DFT results

When MoNb (#65) is calculated with r²SCAN, the E_form is -0.09 eV per atom.